According to r2SCAN, one additional Cl atom incorporated in an amorphous Ir45Ta55 matrix (one supercell, lowest-energy site, neighbors Ta 2.41, Ta 2.42, Ta 2.49, Ta 2.52, Ta 2.52, Ta 2.69 Å) (remark: a most stable site has a host atom moved to another place, and a lower one may have been missed; a learned potential made the glass) has a vibrational frequency ν_min of Cl (lowest of 3 modes, fixed host) of 242 cm⁻¹, a partial-Hessian vibrational frequency (only the Cl atom displaced, middle of three modes) of 314 cm⁻¹ and a highest of the three normal-mode frequencies of chlorine in a rigid host of 327 cm⁻¹.